MgBaLiSbTe [Pnma], light: 638, lifetime: 1, gap: HSE06, bands: semilocal, shift: 0.44
functional: a photovoltaic cell's simulation (drift-diffusion from r2SCAN and HSE06, with an input set by hand)
remark: with an input set by hand
optical-to-electrical conversion efficiency under 638 nm laser irradiation: 0.40 %
open-circuit voltage (VOC) at a laser wavelength of 638 nm: 1.01 V
Isc per watt of incident laser power at 638 nm: 10 mA/W
J–V curve fill factor at a laser wavelength of 638 nm: 46 %

CaCO3 [P63/mmc]
functional: DFT-r2SCAN
clamped-ion permittivity ε∞ computed with the r2SCAN functional: 2.37
observed: CaCO3 (calcite, R-3c): electronic permittivity 2.683 (in the basal plane, extrapolated from visible refractive index, refractive index dispersion)

Pd4SnH2 [C2]
functional: DFT-r2SCAN
ρ: 10.55 g/cm³
energy relative to competing phases: 23 meV/atom
cohesive energy: 3.77 eV atom⁻¹
electronic density of states at the Fermi level N(EF): 0.17 per eV per atom

Pd3S2 [R32]
functional: PBEsol+DMFT at 600 K with a fixed double counting, paramagnetic
energy gap from paramagnetic DMFT: 0.0 eV
ratio of the DMFT effective mass to the band mass: 1.10
Sommerfeld constant per formula unit calculated within DMFT: 4.9 mJ/(mol K²)
largest equal-time local moment ⟨m_z²⟩^(1/2) from dynamical mean-field theory (DMFT): 0.86 Bohr magnetons
largest dynamically screened local magnetic moment along a single axis in the paramagnetic phase (DMFT): 0.04 Bohr magnetons

SnAlInO5 [P2/m]
functional: r2SCAN+rVV10
enthalpy of formation: -2.33 eV atom⁻¹

lanthanum tantalum oxynitride (LaTaON2) [Ima2]
functional: r2SCAN+rVV10
enthalpy of formation: -2.28 eV atom⁻¹

aluminium monoxycarbide (Al2CO) [Pna21]
functional: diffusion Monte Carlo on cohesion (with LDA's fixed nodes)
diffusion Monte Carlo cohesive energy: 5.80 eV atom⁻¹

MnCrAsF [Pmmn]
functional: r2SCAN+rVV10
magnetic moment per atom: 0.02 μ_B/atom

Al3O5 [C2/m]
functional: DFT-r2SCAN
magnetic moment per atom: 0.00 μ_B/atom

AlMn2NiLi2O8 [P212121]
functional: r2SCAN+U
calculated bandgap energy: 1.02 eV

Li2CuNbS4 [I-4]
functional: DFT-r2SCAN
energy relative to competing phases: 30 meV/atom

Be2Sc2C2S [R-3m]
functional: DFT-r2SCAN
bulk modulus B0: 152 GPa